Calculated properties

| formula | symmetry | system | method | remark | surface energy [J/m2] |
|---|---|---|---|---|---|
| hexagonal In3Ti4(10-11) surface | P63/m, #176 | d_slab = 7.8 Å | r2SCAN+D3(BJ)-ATM | doubtful: it includes the strain energy of another functional's geometry | 1.78 |
| TaSi2C3 | Cmc21 | (110) surface, 4.9 Å film | SevenNet-l3i5 (machine-learned potential) | - | 2.16 |
| UOSe | P4/nmm | (100) surface, 5.7 Å film | MS0 | doubtful: it includes the strain energy of another functional's geometry | 0.72 |
| MgZnIn | P-6m2 | (11-20) surface, 13.9 Å film | HSE06 | doubtful: it includes the strain energy of another functional's geometry | 0.59 |
| MnP-type NiSi | Pnma | (001) surface, 5.5 Å film | PBEsol | - | 2.06 |
| orthorhombic MoYO3(100) surface | Pnma, #62 | d_slab = 11.8 Å | PET-OMat-S (machine-learned potential) | not the ground state | 1.43 |
| YBiO4 | P2/c | (001) surface, 8.2 Å film | SevenNet-0+D3(BJ) (machine-learned potential) | - | 1.24 |
| tetragonal Al5Ni2Pt2Ru(110) surface | P4mm, #99 | d_slab = 8.5 Å | HSEsol+SOC | doubtful: it includes the strain energy of another functional's geometry | 1.80 |
| InGaAsSb | P4mm | (110) surface, 13.4 Å film | LDA | - | 0.35 |
| monoclinic CuYSTe(100) surface | P21/c, #14 | d_slab = 12.4 Å | HSE06 | - | 0.74 |
| PbCdSTe | R3m | (11-20) surface, 8.4 Å film | r2SCAN | - | 0.22 |
| tetragonal Cr4Mo(100) surface | I4/m, #87 | d_slab = 12.9 Å | LDA | doubtful: it includes the strain energy of another functional's geometry | 3.54 |
| RhZn2Ga | P63/mmc | (0001) surface, 4.0 Å film | HSE12s | doubtful: it includes the strain energy of another functional's geometry | 1.16 |
| rhombohedral Sn2Se3(10-11) surface | R-3c, #167 | d_slab = 5.8 Å | PBEsol | - | 0.26 |
| tetragonal BiNbZr2(110) surface | P4/mmm, #123 | d_slab = 15.5 Å | AM05 | doubtful: it includes the strain energy of another functional's geometry | 1.38 |
| monoclinic GaIn5Sb6(100) surface | C2, #5 | d_slab = 13.7 Å | TM | doubtful: it includes the strain energy of another functional's geometry | 0.46 |